- MnₓGa₁₋ₓNi (x = 0.5) in #221, random-alloy phase: r2SCAN (remark: The cell didn't keep the structure that is given, since it was strained by 7%, so its values are those of a distorted form) volume 12 Å3/atom
- orthorhombic NbAgRb₂S₄ in #70, Nb vacancy: r²SCAN+rVV10 with HSE06 band edges (remark: further charges may be stable) unpaired-spin count for q = +1 0.00, unpaired-spin count for q = 0 1, unpaired-spin count for q = -1 0.00